First-principles data

* the reaction Ir(MeCp)(cod)(g) + 28 HCOOH(g) → Ir(s) + 42 CO(g) + 47/2 H2(g) + 14 H2O(g), cod: 1,5-cyclooctadiene: RPBE//rev-vdW-DF2 (remark: this method missed its lab check, putting depositions too far uphill) E_elec(products) − E_elec(reactants) 37.51 eV, Gibbs reaction energy at 200 °C, all gases at 1 bar each -4.08 eV, Gibbs reaction energy at 300 °C, all gases at 1 bar each -11.25 eV, Gibbs reaction energy at 400 °C, all gases at 1 bar each -18.44 eV
* reaction Mo(CH2CHCH2)Cp(CO)2(g) + 9 H2O2(g) → Mo(s) + 10 CO2(g) + 14 H2(g): r2SCAN+rVV10//rev-vdW-DF2 (remark: this method missed its lab check, putting depositions too far uphill) E_elec(products) − E_elec(reactants) -23.53 eV, Gibbs reaction energy at 200 °C, all gases at 1 bar each -33.87 eV, Gibbs reaction energy at 300 °C, all gases at 1 bar each -35.48 eV, Gibbs reaction energy at 400 °C, all gases at 1 bar each -37.11 eV
* reaction Rh(CH2CHCH2)3(g) + AlCl3(g) + 3 H2(g) → RhAl(s) + 3 CH3CHCH2(g) + 3 HCl(g): RPBE//rev-vdW-DF2 (remark: this method missed its lab check, putting depositions too far uphill) E_elec(products) − E_elec(reactants) -1.62 eV, Gibbs reaction energy at 200 °C, all gases at 1 bar each -2.55 eV, Gibbs reaction energy at 300 °C, all gases at 1 bar each -2.80 eV, Gibbs reaction energy at 400 °C, all gases at 1 bar each -3.03 eV
* the reaction RhCp(CO)2(g) + 10 HCOOH(g) → Rh(s) + 17 CO(g) + 15/2 H2(g) + 5 H2O(g): rev-vdW-DF2 (remark: this method missed its lab check, putting depositions too far uphill) E_elec(products) − E_elec(reactants) 16.95 eV, Gibbs reaction energy at 200 °C, all gases at 1 bar each 1.97 eV, Gibbs reaction energy at 300 °C, all gases at 1 bar each -0.64 eV, Gibbs reaction energy at 400 °C, all gases at 1 bar each -3.26 eV
* reaction Al3Ti(s) + Ti(CH3)Cl3(g) → TiAl2(s) + TiC(s) + 1/2 [AlCl3]2(g) + 3/2 H2(g): RPBE//rev-vdW-DF2 (remark: this method missed its lab check, putting depositions too far uphill) E_elec(products) − E_elec(reactants) -0.56 eV, Gibbs reaction energy at 200 °C, all gases at 1 bar each -1.11 eV, Gibbs reaction energy at 300 °C, all gases at 1 bar each -1.18 eV, Gibbs reaction energy at 400 °C, all gases at 1 bar each -1.24 eV
* the reaction 3 Ir(EtCp)(cod)(g) + 5 SiH2I2(g) → Ir3Si5(s) + 3 cyclo[C(CHCH3)CHCHCHCH](g) + 3 CHCCCH(g) + 6 C2H2(g) + 31/2 H2(g) + 10 I(g), cod: 1,5-cyclooctadiene: rev-vdW-DF2 (remark: this method missed its lab check, putting depositions too far uphill) E_elec(products) − E_elec(reactants) 44.37 eV, Gibbs reaction energy at 200 °C, all gases at 1 bar each 21.58 eV, Gibbs reaction energy at 300 °C, all gases at 1 bar each 17.52 eV, Gibbs reaction energy at 400 °C, all gases at 1 bar each 13.41 eV
* the reaction Co(CH2CHCH2)(CO)3(g) + 2 Al(CH3)2Cl(g) → CoAl(s) + Al(CH3)Cl2(g) + CH3CHCH2(g) + 3/2 C2H4(g) + 3 CO(g) + H2(g): r2SCAN+rVV10//rev-vdW-DF2 (remark: this method missed its lab check, putting depositions too far uphill) E_elec(products) − E_elec(reactants) 2.81 eV, Gibbs reaction energy at 200 °C, all gases at 1 bar each -0.17 eV, Gibbs reaction energy at 300 °C, all gases at 1 bar each -0.72 eV, Gibbs reaction energy at 400 °C, all gases at 1 bar each -1.26 eV
* the reaction TiCpCl3(g) + 10 SiHCl3(g) → TiSi2(s) + 7 SiCl4(g) + SiCl2(g) + 5/2 C2H4(g) + H2(g) + 3 HCl(g): r2SCAN+rVV10//rev-vdW-DF2 (remark: this method missed its lab check, putting depositions too far uphill) E_elec(products) − E_elec(reactants) 5.13 eV, Gibbs reaction energy at 200 °C, all gases at 1 bar each 3.42 eV, Gibbs reaction energy at 300 °C, all gases at 1 bar each 3.04 eV, Gibbs reaction energy at 400 °C, all gases at 1 bar each 2.68 eV
* reaction MoF5(g) + 13/2 SiH2Cl2(g) → MoSi2(s) + 13/4 SiCl4(g) + 5/4 SiF4(g) + 13/2 H2(g): optB88-vdW//rev-vdW-DF2 (remark: this method missed its lab check, putting depositions too far uphill) E_elec(products) − E_elec(reactants) -6.93 eV, Gibbs reaction energy at 200 °C, all gases at 1 bar each -7.96 eV, Gibbs reaction energy at 300 °C, all gases at 1 bar each -8.13 eV, Gibbs reaction energy at 400 °C, all gases at 1 bar each -8.31 eV
* the reaction RuCp2(g) + 10 O2(g) → Ru(s) + 10 CO2(g) + 5 H2(g): r2SCAN+rVV10//rev-vdW-DF2 (remark: this method missed its lab check, putting depositions too far uphill) E_elec(products) − E_elec(reactants) -39.80 eV, Gibbs reaction energy at 200 °C, all gases at 1 bar each -42.43 eV, Gibbs reaction energy at 300 °C, all gases at 1 bar each -42.86 eV, Gibbs reaction energy at 400 °C, all gases at 1 bar each -43.32 eV
* reaction 1/2 [NiCl2]2(g) + 3/2 SiH4(g) → NiSi(s) + 1/2 SiCl4(g) + 3 H2(g): optB88-vdW//rev-vdW-DF2 (remark: this method missed its lab check, putting depositions too far uphill) E_elec(products) − E_elec(reactants) -3.41 eV, Gibbs reaction energy at 200 °C, all gases at 1 bar each -3.96 eV, Gibbs reaction energy at 300 °C, all gases at 1 bar each -4.06 eV, Gibbs reaction energy at 400 °C, all gases at 1 bar each -4.17 eV
* the reaction CoCp(CO)2(g) + Si2H6(g) → CoSi2(s) + 5/2 C2H2(g) + 2 CO(g) + 3 H2(g): optB88-vdW//rev-vdW-DF2 (remark: this method missed its lab check, putting depositions too far uphill) E_elec(products) − E_elec(reactants) 5.17 eV, Gibbs reaction energy at 200 °C, all gases at 1 bar each 1.23 eV, Gibbs reaction energy at 300 °C, all gases at 1 bar each 0.50 eV, Gibbs reaction energy at 400 °C, all gases at 1 bar each -0.24 eV
* conversion of gas-phase Pt(PF3)4 to solid elemental platinum and 4 equiv of PF3 gas: rev-vdW-DF2 (remark: this method missed its lab check, putting depositions too far uphill) E_elec(products) − E_elec(reactants) 1.66 eV, Gibbs reaction energy at 200 °C, all gases at 1 bar each -0.88 eV, Gibbs reaction energy at 300 °C, all gases at 1 bar each -1.35 eV, Gibbs reaction energy at 400 °C, all gases at 1 bar each -1.81 eV
* reaction Ru(Me-amd)2(CO)2(g) + 2 [Al(CH3)2Cl]2(g) → RuAl2(s) + 2 Al(CH3)Cl2(g) + 2 CH3CHNCH3(g) + CH2NH(g) + HCN(g) + 2 CO(g) + 6 CH3(g), Me-amd: N,N'-dimethylacetamidinate: optB88-vdW//rev-vdW-DF2 (remark: this method missed its lab check, putting depositions too far uphill) E_elec(products) − E_elec(reactants) 16.60 eV, Gibbs reaction energy at 200 °C, all gases at 1 bar each 7.73 eV, Gibbs reaction energy at 300 °C, all gases at 1 bar each 6.11 eV, Gibbs reaction energy at 400 °C, all gases at 1 bar each 4.51 eV
* reaction 2 Ni(acac)2(g) + 8 Al(CH3)2Cl(g) → Ni2Al3(s) + 4 Al(acac)Cl2(g) + Al(CH3)3(g) + 13 CH3(g), acac: acetylacetonate: rev-vdW-DF2 (remark: this method missed its lab check, putting depositions too far uphill) E_elec(products) − E_elec(reactants) 11.80 eV, Gibbs reaction energy at 200 °C, all gases at 1 bar each 6.25 eV, Gibbs reaction energy at 300 °C, all gases at 1 bar each 5.32 eV, Gibbs reaction energy at 400 °C, all gases at 1 bar each 4.39 eV
* the reaction W(CH3)6(g) + Si2H6(g) → WSi2(s) + 3 H2(g) + 6 CH3(g): RPBE//rev-vdW-DF2 (remark: this method missed its lab check, putting depositions too far uphill) E_elec(products) − E_elec(reactants) 5.38 eV, Gibbs reaction energy at 200 °C, all gases at 1 bar each 0.11 eV, Gibbs reaction energy at 300 °C, all gases at 1 bar each -0.84 eV, Gibbs reaction energy at 400 °C, all gases at 1 bar each -1.78 eV
* the reaction Ti(CH3CH(CH3)O)4(g) + 3/2 [AlI3]2(g) + 5/2 H2(g) → Al3Ti(s) + 4 CH3C(CH3)O(g) + 9 HI(g): r2SCAN+rVV10//rev-vdW-DF2 (remark: this method missed its lab check, putting depositions too far uphill) E_elec(products) − E_elec(reactants) 16.30 eV, Gibbs reaction energy at 200 °C, all gases at 1 bar each 9.43 eV, Gibbs reaction energy at 300 °C, all gases at 1 bar each 8.21 eV, Gibbs reaction energy at 400 °C, all gases at 1 bar each 7.00 eV
* the reaction Ni(PF3)4(g) + Al(C2H5)3(g) → NiAl(s) + 4 PF3(g) + 3 C2H4(g) + 3/2 H2(g): r2SCAN+rVV10//rev-vdW-DF2 (remark: this method missed its lab check, putting depositions too far uphill) E_elec(products) − E_elec(reactants) 4.28 eV, Gibbs reaction energy at 200 °C, all gases at 1 bar each -0.77 eV, Gibbs reaction energy at 300 °C, all gases at 1 bar each -1.68 eV, Gibbs reaction energy at 400 °C, all gases at 1 bar each -2.57 eV
* reaction 2 RhAl(s) + [RhCl3]2(g) → 2 AlCl3(s) + 4 Rh(s): rev-vdW-DF2 (remark: this method missed its lab check, putting depositions too far uphill) E_elec(products) − E_elec(reactants) -7.65 eV, Gibbs reaction energy at 200 °C, all gases at 1 bar each -6.23 eV, Gibbs reaction energy at 300 °C, all gases at 1 bar each -5.95 eV, Gibbs reaction energy at 400 °C, all gases at 1 bar each -5.68 eV
* the reaction Ni(iPr-amd)2(g) + 2 SiH2I2(g) → NiSi2(s) + 2 CH3CH(CH3)NCCH2(g) + 2 CH3CN(g) + C2H2(g) + 4 H2(g) + 4 HI(g), iPr-amd: N,N'-diisopropylacetamidinate: r2SCAN+rVV10//rev-vdW-DF2 (remark: this method missed its lab check, putting depositions too far uphill) E_elec(products) − E_elec(reactants) 10.90 eV, Gibbs reaction energy at 200 °C, all gases at 1 bar each 2.41 eV, Gibbs reaction energy at 300 °C, all gases at 1 bar each 0.95 eV, Gibbs reaction energy at 400 °C, all gases at 1 bar each -0.52 eV
* the reaction 2 NiCp2(g) + SiH3N(CH3)2(g) → Ni2Si(s) + 4 CpH(g) + CH3NCH2(g): rev-vdW-DF2 (remark: this method missed its lab check, putting depositions too far uphill) E_elec(products) − E_elec(reactants) -2.16 eV, Gibbs reaction energy at 200 °C, all gases at 1 bar each -3.51 eV, Gibbs reaction energy at 300 °C, all gases at 1 bar each -3.80 eV, Gibbs reaction energy at 400 °C, all gases at 1 bar each -4.08 eV